- amorphous Al2O3 surface at a coverage of 7.2 OH per nm², C atom (in CH3O3S; bonded to 3 H and S) of reacted MeSO3H (split into CH3O3S (on Al) and H (on O)), coverage 0.90 × 10¹⁴ cm⁻²: HSE06 ΔSCF on r²SCAN+rVV10 geometries (remark: its lab check passed, but had no case like this; one small patch, and a learned potential made the glass; the surface is metastable, as it has a lower form; other products may be lower) E_B(C 1s) (adsorbate-free surface E_vac = 0, calibrated to one experimental line) 291.47 eV
- BPSG with an atomic ratio B:P:Si = 3:2:14 (modeled as Si28B6P4O75), one Cl2 molecule, at one supercell's bottleneck, ringed by 8 Si, 1 P and 9 O atoms and centred 2.29 Å from the nearest atom of the empty host, with a closest Cl–O contact of 2.68 Å: r²SCAN+rVV10 (remark: not checked against measurements; the glass is a bond-switching model; bonds of the glass change; a lower path may be missing) overall permeation barrier along the optimal minimum-energy path (MEP) through the glass, referenced to the isolated gas species 1.96 eV, percolation barrier for diffusion through the glass, measured from the deepest site 2.57 eV, zero-point energy correction to the permeation barrier 0.05 eV
- interstitial C at the asymmetric 86° grain boundary (8 -9 1 5)/(4 -3 -1 -15) in hcp Ru, site ranked 3 of 84 from the most stable by a learned potential, 0.97 solute atoms per nm²: DFT-r2SCAN (remark: not checked against measurements) solute segregation energy with respect to the most stable solute site in bulk Ru (negative for attraction) -1.37 eV
- alpha-quartz SiO2 (P3221), interstitial Si, net spin 0 μB at charge +4 and 1 μB at charge +3, in a metastable form at charge +3: DFT-r2SCAN (remark: one charge is never the lowest (negative U); an unsure charge correction; this method missed its lab check) (4+/3+) thermodynamic transition level above the valence band edge 2.15 eV, (4+/3+) thermodynamic transition level below the conduction band edge 4.46 eV
- transition state of the gas-phase ligand exchange Al(CH3CH(CH3)O)(CH3)2 + Si2H6 → AlH(CH3CH(CH3)O)(CH3) + CH3SiH2SiH3, S = 0 pathway: ωB97X-D3(BJ) abs(ν_imag) 349 1/cm, additional inter-reactant Al–Si bond distance 2.59 angstrom, order of the additional aluminum-silicon bond between the two reacting species from Mayer analysis 0.29, net charge of the first reactant fragment from Hirshfeld population analysis 0.07 e
- gas-phase ion-pair formation e⁻ + CuF(vtms) → CuF⁻ + SiMe3(vinyl)⁺ + e⁻, vtms: vinyltrimethylsilane: PBE0-D3(BJ)//ωB97X-D3(BJ) (remark: not checked against measurements) 0 K thermochemical limit for the reaction 9.63 eV
- alpha-As2Se3, P-on-Se substitution, 4e site, 2-fold As coordination, ⟨d⟩ = 2.41 Å: DFT-HSE06 (remark: not checked against measurements) (+/−) thermodynamic transition level above the valence band edge 0.98 eV, (+/−) thermodynamic transition level below the conduction band edge 1.07 eV
- MoCl2* → MoCl* + Cl* on Mo(110) with 7.1 × 10¹⁴ Cl atoms/cm² present beforehand, cell cross-section 1.12 nm^2: rev-vdW-DF2 (remark: the saddle has no imaginary mode on a rigid slab; the layer rearranges into a higher form than its reference, and a lower one may exist) d(Mo–Cl) at the transition state for the bond being cleaved 3.04 angstrom, total net Bader charge of the adsorbed species in the TS geometry -0.57 e, ΔE_ZPE‡ for the forward reaction -0.01 eV
- a shorted capacitor of tetragonal (P4mm) PbTiO3 (001) between Pd(001) electrodes, 16 cation planes thick, ending in TiO2 below and PbO above, fcc Pd strained to fit the film, abrupt single-domain model: RPBE on r²SCAN+rVV10 geometries (remark: not checked against measurements; carriers spilled into the film in r2SCAN+rVV10, so barriers and fields reflect a pinned band edge, not the interface; such voltages were far off in lab checks, mostly with the wrong sign) built-in potential at zero displacement field (top minus bottom electron barrier) 0.70 V
- IrAl (Pm-3m), Cl trapped at a vacancy of Al, Cl next to 8 Ir and 6 Al, including the vacancy's formation, Cl taken from Cl2 gas, removed Al referred to the pure element: DFT-r2SCAN (remark: not checked against measurements; the real crystal is probably full of vacancies, unlike this ideal one) solution energy without ZPE correction 5.93 eV, zero-point-corrected energy of solution ΔE_sol 5.95 eV
- w-AlN:Sc with Sc at 41.7% of cation sites, filling adjacent (0001) cation layers successively, mechanically free, Al28Sc20N48 cell, homogeneous polarity inversion along the layered hexagonal pathway: r²SCAN+rVV10 half of the polarisation reversal 2P_s along the c-axis 115.1 μC cm⁻², mean distance moved by the anions relative to the cations 1.173 angstrom, average dynamical charge per anion along the switching path -2.92 e
- HfO2/SiO2 on Si0.75Ge0.25(001) strained to Si, Si atom (bonded to 1 H at 1.49 Å, 2 Si at 2.36 to 2.44 Å and 1 Ge at 2.41 Å; 0.5 Å into the Si0.75Ge0.25 from the Si0.75Ge0.25/SiO2 interface at the channel's upper face) in a stack: DFT-HSE06 (remark: one small model of the interface; the alloy is an ordered stand-in) IAO partial charge on Si in the ground state 0.09 e
- the reaction Rh(Me-amd)* → Rh(CH3NC(CH3)NCH2)* + H* on Rh(111), Me-amd: N,N'-dimethylacetamidinate: harmonic transition-state theory on optB88-vdW//rev-vdW-DF2 (remark: the same calculation in rev-vdW-DF2 missed its lab check on barriers) log10 k_fwd (s⁻¹) at 200 °C 6.7, log10 k_fwd (s⁻¹) at 300 °C 7.7, log10 k_fwd (s⁻¹) at 400 °C 8.4, log10 of the reverse rate coefficient in s⁻¹ per surface site at 300 °C, for unit coverages of the reacting species 5.5
- β-Ga2O3(010) slab in vacuum (5 cation layers, bulk space group C2/m), orientation given in the axes of a 12.2 × 3.0 × 5.8 Å cell, both faces clean: r²SCAN+rVV10 (remark: not checked against measurements; it may have no barrier to the lower form; only metastable) average bond length d_avg of O coordinated to 2 metal atoms at the surface with lower E_vac 1.80 angstrom, mean Bader partial charge of O with cation coordination number 2 at the lower-vacuum-level termination -1.21 e, average bond length d_avg of O coordinated to 3 metal atoms at the surface with lower E_vac 1.93 angstrom, mean Bader partial charge of O with cation coordination number 3 at the lower-vacuum-level termination -1.25 e, average bond length d_avg of O coordinated to 4 metal atoms at the surface with lower E_vac 1.99 angstrom, mean Bader partial charge of O with cation coordination number 4 at the lower-vacuum-level termination -1.31 e
- 4H-SiC (P6_3mc), Mn-on-Si substitution, 4H polytype, charge +1, spin 1, on the hexagonal site of Si, about C3v symmetry, nucleus: C with 4 Si at 1.88 to 1.89 Å, 4.74 Å from the atom with the most spin, mean of 6 alike: DFT-HSE06 (remark: may be spin-contaminated) ¹³C isotropic hyperfine parameter a_iso -0.54 MHz, ¹³C anisotropic hyperfine parameter b (A∥ = a + 2b) -0.64 MHz, atomic spin population (Voronoi partitioning) -0.015 electrons, p-projected spin magnetization within the atom's PAW sphere -0.009 electrons
- w-AlN with 6.25% Ge and 2.08% compensating vacancies on the cation sublattice, fully relaxed, single Al44Ge3N48 SQS: r²SCAN+rVV10 (remark: this method missed its lab check) electronic dielectric constant in the basal plane 4.27, electronic dielectric constant along [0001] 4.46
- CH adsorbed on Si-terminated tetragonal WSi2(112), cell cross-section 1.24 nm^2: optB88-vdW//rev-vdW-DF2 (remark: not checked against measurements; the surface itself rearranges) mean formation energy per adsorbate at 4.8 per nm², against CH4(g) and H2(g) 0.92 eV, mean formation energy per adsorbate at 6.4 per nm², against CH4(g) and H2(g) 0.99 eV, mean formation energy per adsorbate at 8.0 per nm², against CH4(g) and H2(g) 1.08 eV, mean formation energy per adsorbate at 8.8 per nm², against CH4(g) and H2(g) 1.12 eV, mean formation energy per adsorbate at 11.3 per nm², against CH4(g) and H2(g) 1.51 eV
- amorphous ternary oxide containing indium and zinc in a mole ratio of 1 to 2, O atom (bonded to 1 In and 3 Zn; 4.00 Å from the defect) at interstitial H (charge -1; as a hydroxyl; nearest metals Zn at 2.3 Å, Zn at 2.6 Å, Zn at 2.6 Å, Zn at 2.6 Å and Zn at 2.7 Å): DFT-r2SCAN (remark: not checked against measurements; a learned potential made the glass; it may ionize in a larger cell; metals trap two of the electrons, and in HSE06 such forms are almost never as stable as charge +1; without the cell's charged background, about 0.2 eV higher per unit of positive charge; with the core hole its sign may differ) initial-state ΔBE(O 1s) vs. the O mean in the defect-free film 0.03 eV, O 1s binding energy shift without final-state effects, relative to the same atom in the absence of the defect -0.07 eV
- silicon-rich hydrogenated amorphous silicon nitride (SiN:H) with 13% H (modelled as Si52N56H16), reaction Si-N + HF → Si-F + H-N of one molecule with one Si-N bond, at the bond with the lowest transition state found: r²SCAN on r²SCAN+rVV10 geometries (remark: barely checked against measurements; the glass is a bond-switching model; probably about 0.2 eV too low, to judge by coupled cluster on molecules; the molecule may have easier ways to react; the attacked bond doesn't fully break) activation energy relative to the molecule's lowest-energy state next to the bond 0.43 eV
- 5-layer stack of MoS2 in AbA BcB CbC AcA CaC stacking, registry given bottom first, anions in caps: DFT (LDA) (remark: not checked against measurements) in-plane lattice parameter a constrained to the monolayer value 3.120 angstrom, out-of-plane potential difference (top minus bottom, in vacuum) -0.9 mV, out-of-plane 2D polarisation (positive upwards) -0.008 pC/m
- dissociation of adsorbed Ta(C2H4)Cl4 into adsorbed TaCl4 and C2H4 on the Al-terminated Al3Ta(110) surface: RPBE//rev-vdW-DF2 forward activation barrier from the adsorbed reactant 0.57 eV
- originally adsorbate-free Si(100) with buckled dimer rows in p(2×2) order, with 3.4 HBr nm⁻² added by adsorption, reaction HBr(g) → HBr(surface, split or whole), 1.18 nm^2 surface supercell: r²SCAN+rVV10 (remark: this method missed its lab check on metals) mean differential reaction energy over the range from zero to this coverage -3.07 eV, incremental reaction energy, averaged from 1.7 per nm² up to this coverage -3.12 eV
- N_O defect in amorphous InGaZnO4, host O site with Ga/Zn/In/Zn neighbours originally at 1.89/2.07/2.13/2.15 Å, E_F at CB minimum, w.r.t. ½N2 and ½O2: DFT-r2SCAN (remark: a learned potential made the glass; not checked against measurements, and a related check on crystals missed; one site in one model) charged-state formation energy (q = +1) 5.21 eV, charged-state formation energy (q = -1) 4.23 eV
- wurtzite AlN co-doped with Zn (8.33% of cation sites) and Ti (8.33% of cation sites), (0001) film, +3% biaxial strain, one Al40Zn4Ti4N48 SQS: r²SCAN+rVV10 mean Z* of Al normal to the c axis 2.61 e, average cc component of the Born effective charge tensor of Al 2.81 e, mean Z* of Zn normal to the c axis 1.85 e, average cc component of the Born effective charge tensor of Zn 2.12 e, mean Z* of Ti normal to the c axis 3.38 e, average cc component of the Born effective charge tensor of Ti 4.22 e
- bare m-ZrO2(-111) surface, surface Zr atom (bonded to 5 O, and to F of the adsorbate; 1.4 Å below the adsorbate-free surface's top heavy atom) beside reacted XeF2 (split into Xe (on Zr) and 2 × F (on Zr)), coverage 0.75 × 10¹⁴ cm⁻²: r²SCAN ΔSCF on r²SCAN+rVV10 geometries (remark: its lab check passed, but had no case like this; other products may be lower; less sure for a transition metal in a compound) ΔE_B(Zr 3d5/2) relative to the substrate line 0.10 eV, initial-state Zr 3d5/2 chemical shift referenced to the substrate signal -0.12 eV, final-state (screening) contribution to the Zr 3d5/2 binding energy shift from the substrate line 0.22 eV
- polar o-phase of HfO2 (Pca2₁), +3% biaxially strained (001) film, homogeneous polarization reversal, O ions traversing the metal planes, Pbcm path: DFT-r2SCAN (remark: the same calculation in r2SCAN+rVV10 missed its lab check; real films switch at far lower fields) forward intrinsic coercive field (maximum-slope estimate from the switching path) 17.8 MV/cm, intrinsic coercive field from the maximum slope of the switching path, backward 17.8 MV/cm
- gas-phase bond fission of CrO2Cl(NH2) yielding CrO2(NH2) + Cl: r²SCAN-D4//ωB97X-D3(BJ) (remark: not checked against measurements; the double hybrid and the other functionals disagree) D_0 3.48 eV
- regular Hf-O bond near the a-HfO2/a-In2O3 interface, 2.0 Å into the amorphous HfO2 from interface 1, total charge 0, reaction: Hf-O + H2 → Hf-H + H-O: HISS (remark: one path at one site in one model; an end point may not be fully relaxed; the path dips below its end; the products have a lower arrangement; not checked against measurements) E_FS − E(site⁰) − E(H2, gas) 1.16 eV
- SiMe4 adsorbed on hydroxylated anatase TiO2(001), with 4.7 terminal OH per nm², molecular adsorption, coverage 0.78 nm⁻²: rev-vdW-DF2//r²SCAN+rVV10 (remark: not checked against measurements; the real surface's reconstruction is left out) E_ads (negative for stable adsorption) -0.39 eV
- aqueous conversion of [Cd(C2H4NO2)(H2O)4]⁺ (octahedral, singlet, ligand bound by 1 amine N and 1 carboxyl O) to [Cd(C2H4NO2)(H2O)3]⁺ (trigonal bipyramidal, singlet, ligand bound by 1 amine N and 1 carboxyl O), balanced by liquid water; ligand, in any protonation state: glycinate: PBE0-D3(BJ)/SMD//B3LYP-D4 with no outer waters (remark: not checked against measurements) ΔG⦵ at 25 °C 3.7 kJ/mol
- the gas-phase silylation TiI4 + SiH4 → Ti(SiH3)I3 + HI: transition-state theory with Eckart tunneling on PBE0-D3(BJ)//ωB97X-D3(BJ) (remark: not checked against measurements) log₁₀ of the rate coefficient in cm³ molecule⁻¹ s⁻¹ at 100 °C in the high-pressure limit -36.2, log₁₀ of the rate coefficient in cm³ molecule⁻¹ s⁻¹ at 200 °C in the high-pressure limit -31.0, log₁₀ of the rate coefficient in cm³ molecule⁻¹ s⁻¹ at 300 °C in the high-pressure limit -27.6, log₁₀ of the rate coefficient in cm³ molecule⁻¹ s⁻¹ at 400 °C in the high-pressure limit -25.1
- single Li atom on freestanding monolayer 1H-WSe2 with a V_W defect: rev-vdW-DF2 on r²SCAN+rVV10 geometries (remark: not checked against measurements; leaving the opening costs more) cross-layer diffusion barrier from the global-minimum site 0.94 eV